First-principles data

* glassy InGaZnO4, Zn atom (neighbours O at 1.95, 2.02, 2.04 and 2.24 Å; H at 1.82 Å; nearest metal In at 2.93 Å; 1.82 Å from the defect) at an O vacancy holding two H (charge 0; as two H on metals; the missing O was bonded to 2 In, 1 Ga and 1 Zn; nearest metals In at 2.1 Å, Zn at 2.2 Å, Ga at 2.3 Å, In at 2.6 Å and Zn at 3.0 Å): HSE06 ΔSCF on r2SCAN geometries (remark: not checked against measurements; a learned potential made the glass) zinc 2p core-level binding energy minus its mean value in the film without defects -0.42 eV